First-principles data

At the HLE17 level, ordered Si₄Sn₂.₅Ge₀.₅C (Amm2, orthorhombic) shows a D(E) averaged from about 0.4 eV below to about 0.4 eV above EF of 0.145 states/eV per atom.

According to HSE12s, the (100) face of Fe-Pd-Ni compound FePdNi₃ (P1̄, triclinic) (8.2 Å thick) has a calculated Eg of 0.00 eV.

According to MVS, neutral Vac_Ni in V-Ni-Au compound V₂NiAu (P4/mmm, tetragonal) (32 atoms per supercell) has a D(E) averaged from about 0.4 eV below to about 0.4 eV above EF of 1.052 states/eV per atom.

According to EAM (force field), the (110) face of Ta-W compound TaW (Fd3̄m, cubic) (6.8 Å thick) has a surface energy per unit area of 2.29 J m-2.

At the PBEsol level, O_P in zirconium lead phosphide (Zr₅Pb₃P) (P6₃/mcm, hexagonal) (1 out of 4) shows a substitutional energy of -1.35 eV.

At the rVV10 level, Cd₄Sn₈Zn₄O₁₅N (Cm, monoclinic) (remark: doubtful: the moment doesn't fit the electron count, so bands are partly filled on this k-mesh) shows a maximum local spin moment of 0.107 μB.

At the HISS+SOC level, the (100) face of barium zinc silicide (BaZn₂Si₂) (I4/mmm, tetragonal) (6.7 Å thick) shows a D(E) averaged from about 0.2 eV below to about 0.2 eV above EF of 0.237 states/eV per atom.

At the HSE06 level, a (010) film of MnIr5 (about 11 Å thick, with Pt for the outermost Ir) shows a net magnetic moment μ of 0.61 μB/atom.

According to PBEsol, the Y-Zr compound YZr₃ (P6₃/mmc, hexagonal) has a D(E) averaged from about 0.2 eV below to about 0.2 eV above EF of 0.922 states/eV per atom.

At the HSE06 level, the (110) face of magnesium lanthanum oxide (MgLa₂O₄) (Cmce, orthorhombic) (10.0 Å thick) shows a CBM depth below vacuum of 1.22 eV.

According to r2SCAN, ordered Ge₀.₈Si₀.₂ (C2/m, monoclinic) has a formation energy per atom of 0.01 eV per atom.

At the r2SCAN level, the Ta-Cr-Mn compound Ta₃Cr₂Mn (Cmmm, orthorhombic) (remark: doubtful: a missing or small moment may come from starting with too little spin, or none) shows a formation energy per atom of 0.03 eV per atom.